DFT (PBEsol) predicts that palmierite-type strontium orthovanadate (+2.4% uniaxial strain along [0001], other dimensions held) (remark: doubtful) has a reciprocal of the direction-averaged inverse hole effective mass of 2.095 m₀.
SevenNet-0 (machine-learned potential) predicts that Tl3NbSe4 (thallium niobium selenide) (I-43m) (-2% biaxial strain in the (110) plane) has a volume of 32.2 Å³/atom.